DFT results

crystal & symmetry & case & functional & result \\
\hline
zirconium triselenide (ZrSe3) & P21/m & (001)-plane biaxial strain: +3% & GFN1-xTB (tight binding) & energy relative to the unstrained cell 13.52 meV/atom; mean in-plane stress, positive in tension 3.093 GPa \\
RhCo3Al4 & P4/mmm & under uniaxial strain of +2.25% in the [001] direction & GGA-PBEsol & energy relative to the unstrained cell 4.097 meV/atom; uniaxial stress, positive in tension 4.494 GPa \\
BaSr2Ti3O9 & P4/mmm & ε_biax = +3% in the (100) plane, all other strains zero & MACE-MPA-0 (machine-learned potential) & energy relative to the unstrained cell 26.08 meV/atom; mean in-plane stress, positive in tension 10.21 GPa \\
titanium monoselenide (TiSe) & Pnma & ε_biax = -3.6% in the (001) plane, all other strains zero & SevenNet-0 (machine-learned potential) & energy relative to the unstrained cell 32.71 meV/atom; mean in-plane stress, positive in tension -9.160 GPa \\
Zr2IrRu3 & R-3m & (0001)-plane biaxial strain: -0.75% & PET-OMAD-S (machine-learned potential) & energy relative to the unstrained cell 2.223 meV/atom; mean in-plane stress, positive in tension -2.967 GPa \\
C2Cl2FNS & P212121 & ε_biax = +3.6% in the (001) plane, all other strains zero & rVV10 & energy relative to the unstrained cell 3.247 meV/atom; mean in-plane stress, positive in tension 0.635 GPa \\
rock-salt zinc sulfide & - & (001)-plane biaxial strain: -1.6% & PET-OMat-S (machine-learned potential) & energy relative to the unstrained cell 3.781 meV/atom; mean in-plane stress, positive in tension -2.401 GPa \\
h-boron nitride & - & (0001)-plane biaxial strain: -4.5% & GFN1-xTB (tight binding) & energy relative to the unstrained cell 144.9 meV/atom; mean in-plane stress, positive in tension -62.61 GPa \\
Sn4Si9C & Cm & under uniaxial strain of -1.6% in the [001] direction & GGA-PBEsol & energy relative to the unstrained cell 2.466 meV/atom; uniaxial stress, positive in tension -2.292 GPa \\
HfTiGe2O8 & I-4 & (001)-plane biaxial strain: +0.8% & WC & energy relative to the unstrained cell 1.896 meV/atom; mean in-plane stress, positive in tension 3.905 GPa \\
LaRuC2 & Cmcm & +1.5% shear deformation between [001] and [100] & MACE-MPA-0 (machine-learned potential) & energy relative to the unstrained cell 0.983 meV/atom; shear stress 1.436 GPa \\
C8H7BrO2 & P-1 & (001)-plane biaxial strain: +1% & r2SCAN+D3(BJ) & energy relative to the unstrained cell 0.110 meV/atom; mean in-plane stress, positive in tension 0.150 GPa \\
In3GaPAs3 & Cm & (001)-plane biaxial strain: -1% & r²SCAN & energy relative to the unstrained cell 1.853 meV/atom; mean in-plane stress, positive in tension -1.111 GPa \\
Co3Ni4 & R3 & +1.5% shear deformation between [1-100] and [0001] & PET-OMat-S (machine-learned potential) & energy relative to the unstrained cell 0.659 meV/atom; shear stress 1.302 GPa \\
ZrSi2 & Cmcm & +0.75% uniaxial strain along [100] & GGA-PBEsol & energy relative to the unstrained cell 0.575 meV/atom; uniaxial stress, positive in tension 1.506 GPa \\
Cs2Rb2KCuSb2 & R-3m & (10-10)-plane biaxial strain: -1% & GGA-PBEsol & energy relative to the unstrained cell 0.760 meV/atom; mean in-plane stress, positive in tension -0.279 GPa \\